Formula & Space group & System & Theory & Remark & Result \\
\hline
Mo3Si & Pm-3n & Ni migration by the vacancy mechanism, on Mo's site, paired with a vacancy of Mo & r2SCAN & - & Bader charge of Ni (in the lowest state) -0.13 e; magnetic moment of Ni (in the lowest state) 0 μB; relaxation volume (in the lowest state) -9.1 Å³; shortest Ni-Si distance (in the lowest state) 2.50 Å; shortest Ni-Mo distance (in the lowest state) 2.64 Å \\
shorted FeCAP made of (001)-oriented Pca21 Hf$_{0.5}$Zr$_{0.5}$O$_2$ and (111)-oriented, nitrogen-terminated TiN electrodes & - & 8 cation planes thick, ordered alloy, rock-salt TiN strained to fit the film, abrupt single-domain model, polarization counted from cubic fluorite, with 1/2 O added and 1/2 H added for each outermost cation at its top interface, polarized toward the top interface & TASK on r2SCAN+rVV10 geometries & not checked against measurements; an electrode reconstructed & out-of-plane electric field in the film (negative if it opposes the polarization) 1.6 MV/cm \\
amorphous GaZnO_x (Ga/Zn = 2/1) & - & O atom (neighbours Ga at 1.87 Å (which has 4 O), Ga at 1.89 Å (4 O), Ga at 1.92 Å (3 O); 3.18 Å from the defect) at an O vacancy holding one H (charge 0; as H on metal; the missing O was bonded to 2 Ga and 1 Zn; nearest metals Ga at 1.8 Å, Ga at 2.0 Å, Zn at 2.4 Å, Ga at 3.6 Å and Ga at 3.6 Å) & LAK on r2SCAN geometries & a learned potential made the glass; it may ionize in a larger cell; this form is never the stable one in HSE06 & net s spin on the atom (in its PAW sphere) 0.010 electrons; net p spin on the atom (in its PAW sphere) 0.038 electrons \\
gas-phase dissociative electron attachment e⁻ + Ga(OH)(Me-amd)2 → Ga(Me-amd)2⁻ (rearranged) + OH & - & Me-amd: N,N'-dimethylacetamidinato & PBE0-D3(BJ)//ωB97X-D3(BJ) & not checked against measurements & thermochemical threshold energy at 0 K 3.27 eV \\